DFT results

We ran r2SCAN on r2SCAN+rVV10 geometries on a Pca2_1 Hf0.5Zr0.5O2 (101) slab in vacuum (8 cation layers) (spontaneous polarization along c, Hf/Zr/Hf/Zr plane sequence, 4 H2O/37 Å² adsorbed on each face, 1 H⁺/37 Å² shifted from the + face to the − face) (remark: not checked against measurements; the bare film is only metastable) and found that its reaction energy per cell of the bare film taking up H2O (negative when exothermic) is -11.199 eV.